{"compound": "Ni6Co5Pt", "space_group": "Pm", "method": "HSE", "remark": "doubtful: it includes the strain energy of another functional's geometry", "energy of mixing ΔE_mix (reference states: NiPt and NiCo, both in space group P2/m) [meV atom⁻¹]": -7.708}
{"compound": "Zr₅NiSb₃", "space_group": "P6₃/mcm, no. 193", "system": "Sc substitutional on Zr (8-fold site), 1/20 substitution", "method": "HSE", "substitutional energy [eV]": 0.06}
{"compound": "NiSbO₂", "space_group": "C222₁, no. 20", "system": "neutral Ni antisite on the Sb site, calculated in a cell of 32 atoms", "method": "HSE", "mean density of states in a window of roughly ±0.4 eV centred on E_F [states/eV per atom]": 0.081, "spin polarization around the Fermi energy [%]": -93.27, "total spin moment m_s of the cell [μB]": 11, "highest spin magnetic moment among all atomic sites [μB]": 1.636}
{"compound": "Hf₃Te₂", "space_group": "I4/mmm, no. 139", "system": "Mg substitutional on Hf (13-fold site), 1/15 substitution", "method": "r2SCAN+rVV10", "mean density of states in a window of roughly ±0.4 eV centred on E_F [states/eV per atom]": 0.498}
{"compound": "MgNi₂Ga", "space_group": "P4/mmm, no. 123", "method": "r²SCAN", "mean density of states in a window of roughly ±0.2 eV centred on E_F [states/eV per atom]": 0.550, "mean magnitude of the group velocity on the Fermi surface [10⁵ m/s]": 4.929}
{"compound": "In6PAs3Sb2", "space_group": "P-4m2", "system": "neutral As-on-Sb antisite, 24-atom cell", "method": "HSE", "theoretical energy separation between the highest filled and lowest empty states [eV]": 0.179}
{"compound": "La₄Ag₃Cu", "space_group": "P4/mmm, no. 123", "system": "(110)-oriented surface, film thickness 5.2 Å", "method": "r²SCAN", "mean density of states in a window of roughly ±0.2 eV centred on E_F [states/eV per atom]": 1.389}
{"compound": "TiTaPtAl₃", "space_group": "Amm2, no. 38", "system": "Ir substitutional on Pt, 1/6 substitution", "method": "GGA-PBEsol", "mean density of states in a window of roughly ±0.4 eV centred on E_F [states/eV per atom]": 0.513}
{"compound": "AuAgC4N4", "space_group": "P2/c", "system": "Se substituting for N (site 2 of 2), 1 in 16", "method": "MS0", "remark": "doubtful: it includes the strain energy of another functional's geometry", "substitutional energy [eV]": 2.03}
{"compound": "Hf4Se5Te3", "space_group": "Pm", "system": "sheet, 2 layers", "method": "rVV10", "cleavage energy E_cl [J/m2]": 0.40}
{"compound": "WCr₄", "space_group": "I4/m, no. 87", "method": "r²SCAN", "mean density of states in a window of roughly ±0.4 eV centred on E_F [states/eV per atom]": 0.659}
{"compound": "LaAlPbGe", "space_group": "P3m1", "method": "HSE", "theoretical band gap E_g [eV]": 0.00}
{"compound": "Co4PtNiAl2", "space_group": "C2/m", "system": "Sn substituting for Al, 1 in 8", "method": "r²SCAN", "remark": "doubtful: it includes the strain energy of another functional's geometry", "substitutional energy [eV]": 1.63}
{"compound": "Ca₂LaN₂", "space_group": "C2/m, no. 12", "method": "rVV10", "mean density of states in a window of roughly ±0.4 eV centred on E_F [states/eV per atom]": 0.212}
{"compound": "thortveitite-type Ca2As2O7", "space_group": "C2/m", "system": "(110) surface, 5.5 Å film", "method": "PBEsol+D3(BJ)", "remark": "doubtful: the cells may differ in a second way, such as a distortion that only some of them made, so their differences needn't come from the stated change", "theoretical direct band gap [eV]": 3.715}
{"compound": "InSbS", "space_group": "C2/m, no. 12", "system": "sheet, thickness of 4 layers", "method": "rVV10", "effective mass of electrons [m_e]": 0.18}
{"compound": "NiGe", "system": "(10-10) film, about 10 Å thick, with Pd for the outermost Ni", "method": "MGGAC", "mean density of states in a window of roughly ±0.2 eV centred on E_F [states/eV per atom]": 0.496}
{"compound": "Sc₂ZrZn", "space_group": "P4/mmm, no. 123", "system": "(110)-oriented surface, film thickness 9.0 Å", "method": "SevenNet-l3i5 (machine-learned potential)", "γ_surf [J/m2]": 0.84}
{"compound": "Pt₄Au", "space_group": "I4/m, no. 87", "system": "(100)-oriented surface, film thickness 9.4 Å", "method": "PET-OMAD-S (machine-learned potential)", "γ_surf [J/m2]": 1.87}
{"compound": "Y₄Sn₃Si₅", "space_group": "C2, no. 5", "method": "r²SCAN", "remark": "doubtful: it includes the strain energy of another functional's geometry", "ΔE_f [eV atom⁻¹]": -0.42}
{"compound": "Li2PdBr6", "space_group": "P-31m", "method": "r2SCAN+D3(BJ)", "unit-cell edge length a [Å]": 6.481, "c-axis length [Å]": 6.261}
{"compound": "HfNiSi₂", "space_group": "P2₁/m, no. 11", "method": "mBEEF", "mean density of states in a window of roughly ±0.4 eV centred on E_F [states/eV per atom]": 0.230}
{"compound": "Sr2NiBiO6", "space_group": "I4/mmm", "method": "vdW-DF2", "mean density of states in a window of roughly ±0.4 eV centred on E_F [states/eV per atom]": 0.223}
{"compound": "Ti₂GaN", "space_group": "P6₃/mmc, no. 194", "system": "Pb substitutional on Ti, Pb doping level: 25%", "method": "HSE", "mean density of states in a window of roughly ±0.4 eV centred on E_F [states/eV per atom]": 0.363}
{"compound": "TlNbOF₄", "space_group": "C2, no. 5", "method": "HSE", "remark": "doubtful: it includes the strain energy of another functional's geometry", "ΔE_f [eV atom⁻¹]": -2.85}
{"compound": "MnCo₅Ga₄", "space_group": "P4/mmm, no. 123", "method": "r²SCAN", "remark": "doubtful", "theoretical band gap E_g [eV]": 0.00}
{"compound": "MgNiSi", "space_group": "P4/nmm", "system": "(100) surface, 7.7 Å film", "method": "r2SCAN+rVV10", "mean density of states in a window of roughly ±0.2 eV centred on E_F [states/eV per atom]": 0.419}
{"compound": "TiNb₃", "space_group": "Fm3̄m, no. 225", "system": "(110)-oriented surface, film thickness 9.2 Å", "method": "r²SCAN", "vacuum work function [eV]": 4.53}
{"compound": "AgAlSnSe₄", "space_group": "Imma, no. 74", "method": "OFR2", "onset energy of strong light absorption (abs. coeff. 10/μm) [eV]": 1.933, "589 nm reflectivity [%]": 28.82, "optical constant n at 589 nm": 3.230, "Im(ñ) at 589 nm": 0.507, "optical constant n at 193 nm": 1.655, "Im(ñ) at 193 nm": 2.096}
{"compound": "Mn₃Fe₂Co₂", "space_group": "R3̄m, no. 166", "system": "(112̄0)-oriented surface, film thickness 4.8 Å", "method": "r²SCAN", "remark": "doubtful", "mean density of states in a window of roughly ±0.2 eV centred on E_F [states/eV per atom]": 1.490}
{"compound": "HfTi₃In₂Al₂", "space_group": "I4mm, no. 107", "method": "RPA@r2SCAN", "energy of mixing ΔE_mix (reference states: Ti₂InAl and Hf₂InAl, both in space group P4/mmm) [meV atom⁻¹]": 1.583}
{"compound": "Y₂Au₃Ga₄Al", "space_group": "C222, no. 21", "system": "Zr substitutional on Y, 1/6 substitution", "method": "r²SCAN", "unit-cell edge length a [Å]": 5.746, "b [Å]": 5.773, "c-axis length [Å]": 11.43, "average of the 16 shortest interatomic distances from the doping site [Å]": 3.318, "relative change in mean atomic volume [%]": -1.351}